First-principles data

Compound  Symmetry  System  Theory  Remark  Surface energy per unit area [J/m²]
ScPd7As2  No. 139  (100) surface, 4.0 Å slab  PET-OMat-S (machine-learned potential)  -  1.17
RuAl8  I4/mmm  (101) surface, 14.2 Å film  PET-OMat-S (machine-learned potential)  -  1.02
LiDySe2  R-3m  (11-20) surface, 4.0 Å film  SevenNet-l3i5 (machine-learned potential)  -  0.57
In2Se5  No. 87  (100) surface, 7.3 Å slab  MS0  doubtful: it includes the strain energy of another functional's geometry  0.13
perovskite SrIrO3  -  (001) surface, 8.3 Å slab  HSE06  doubtful: it includes the strain energy of another functional's geometry  1.30
WNiAl  No. 65  (100) surface, 8.1 Å slab  PET-OMat-S (machine-learned potential)  -  2.17
InSnSb  No. 156  (11-20) surface, 8.6 Å slab  LDA  doubtful: it includes the strain energy of another functional's geometry  0.54
Ni2ZrGe2  No. 129  (100) surface, 7.6 Å slab  r2SCAN  -  1.62
Ni3Te2Se4  No. 12  (110) surface, 7.2 Å slab  SOGGA  doubtful: it includes the strain energy of another functional's geometry  0.87
Sn5Se4  No. 14  (010) surface, 11.4 Å slab  HSE06  doubtful: it includes the strain energy of another functional's geometry  0.27
PdAu2Sn4  No. 12  (010) surface, 6.3 Å slab  r2SCAN+SOC  doubtful: it includes the strain energy of another functional's geometry  0.83
Hg3Zn2Te5  No. 119  (100) surface, 6.7 Å slab  r2SCAN  -  0.23
Pt2Cu  No. 62  (100) surface, 7.6 Å slab  HISS+SOC  doubtful: it includes the strain energy of another functional's geometry  2.05
HgAsP  No. 156  (11-20) surface, 5.2 Å slab  PBEsol  -  0.41
Sr2IrGa2  No. 12  (010) surface, 4.3 Å slab  HSE06  doubtful: it includes the strain energy of another functional's geometry  0.61
K2CdGeO4  No. 82  (100) surface, 8.8 Å slab  HSE06  -  0.54